Simulation summary

r2SCAN+rVV10 run on (0001)-oriented hexagonal Tl2Sc7N6 surface [No. 194] finished: γ_surf = 0.91 J/m^2
r2SCAN run on (11-23)-oriented rhombohedral Zr4Mn3Fe3Co2 surface [No. 166] finished: γ_surf = 2.28 J/m^2
r2SCAN run on (011)-oriented orthorhombic TmV17B36 surface [No. 65] finished: γ_surf = 2.12 J/m^2
r2SCAN run on (0001)-oriented trigonal Na4Li3Ag2Mg3Te8 surface [No. 156] finished: γ_surf = 0.31 J/m^2
r2SCAN run on (211)-oriented tetragonal Sc3WRu4 surface [No. 123] finished: γ_surf = 2.57 J/m^2
r2SCAN run on Co2Ni [Immm], (010) surface finished: γ_surf = 2.62 J/m^2
r2SCAN run on (150)-oriented orthorhombic tungsten monoboride surface finished: γ_surf = 2.79 J/m^2
r2SCAN run on Ba4Pt6O19 [I23], (310) surface finished: γ_surf = 1.27 J/m^2
r2SCAN run on (102)-oriented stannite-type CuZn2InSe4 surface finished: γ_surf = 0.44 J/m^2
r2SCAN run on AlSi2AsTe6 [R3], (0001) surface finished: γ_surf = 0.04 J/m^2
r2SCAN run on Zr30In4BCBi18 [P31m], (10-10) surface finished: γ_surf = 0.93 J/m^2
r2SCAN run on (010)-oriented orthorhombic Ti2Si surface [No. 71] finished: γ_surf = 1.95 J/m^2